First-principles data

ωB97M-V//ωB97X-D3(BJ) gives gaseous AlMe(NMe2) (name: (dimethylamido)(methyl)aluminium) an Al 3p character of the added electron's orbital in the geometry-optimised anion of 37 %, an Al 3s character of the added electron's orbital in the geometry-optimised anion of 37 %, a C 2p character of the added electron's orbital in the geometry-optimised anion of 10 %, a contribution from outside the free atoms' occupied shells to the extra electron's orbital in the optimised anion of 7 % and an RMS radius of the excess-electron orbital in the relaxed anion of 2.1 Å.